When an isolated Au solute atom in Hf₃TiN [C2/m, No. 12] is calculated with r2SCAN meta-GGA, the dissolution energy of gold is 0.27 eV, the gold solution energy E_sol at saturation is 1.67 eV and the ΔV_rel(Au) is -4.8 Å3. We ran r2SCAN meta-GGA on a dilute Au solute in Ti2SiC [P63/mmc] and found that its dissolution energy of gold is 0.34 eV, its gold solution energy E_sol at saturation is 0.53 eV and its ΔV_rel(Au) is 6.8 Å3. We ran r2SCAN meta-GGA on an isolated Au solute atom in ordered Sn₀.₂₅Ge₀.₇₅ [P4̄m2, No. 115] and found that its dissolution energy of gold is 0.71 eV, its gold solution energy E_sol at saturation is 0.99 eV and its ΔV_rel(Au) is 1.7 Å3. When an isolated Au solute atom in Hf₅MoN₆ [C2/m, No. 12] is calculated with r2SCAN meta-GGA, the dissolution energy of gold is 2.52 eV, the gold solution energy E_sol at saturation is 2.52 eV and the ΔV_rel(Au) is 5.1 Å3. We ran r2SCAN meta-GGA on an isolated Au solute atom in Zr₆N₅ [C2/m, No. 12] and found that its dissolution energy of gold is 3.15 eV, its gold solution energy E_sol at saturation is 4.53 eV and its ΔV_rel(Au) is 19.8 Å3. We ran r2SCAN meta-GGA on a dilute Au solute in Nb2N3 [Pnma] and found that its dissolution energy of gold is 4.73 eV, its gold solution energy E_sol at saturation is 4.73 eV and its ΔV_rel(Au) is 15.4 Å3.